| Compound | System | Theory | Magnetic moment summed over the atomic spheres of the SiBr₃ at 39.58 fs [Bohr magnetons] | Magnetic moment summed over the atomic spheres of the SiBr₃ at 83.3 fs [Bohr magnetons] | Magnetic moment summed over the atomic spheres of the SiBr₃ at 150.87 fs [Bohr magnetons] |
|---|---|---|---|---|---|
| (100) silicon substrate, originally bare with buckled dimers in a p(2×2) pattern, that has taken up 10.2 × 10¹⁴ Br atoms cm⁻² | recoil ejection of SiBr3 from the surface, one run with SiBr₃ recoiling as a unit at an initial 2.69 eV along the outward normal, bound to the surface by 1 Si–Si bond, its Si starting 1.15 Å below the uppermost atom, 1.18 nm² supercell at 0 K | r2SCAN molecular dynamics | 0.00 | 0.00 | 0.00 |